- HfO2 (Pca21), complex of Si at the Hf position and Si at the Hf position, charge +1, spin 1/2, about C1 symmetry, nucleus: O with 1 Si at 1.76 Å and 2 Hf at 2.17 to 2.29 Å, 2.23 Å from the atom with the most spin: PBEsol on HSE06 geometries (remark: a lower, rearranged state exists; the electron may be partly the host's own) isotropic hyperfine parameter a for ¹⁷O -29.6 MHz, anisotropic ¹⁷O hyperfine coupling constant b (A∥ = a + 2b) -42.5 MHz, electric quadrupole interaction constant eQV_zz/h of O-17 -2.53 MHz, ∫(ρ↑ − ρ↓) dV over the atom's Voronoi cell 0.264 electrons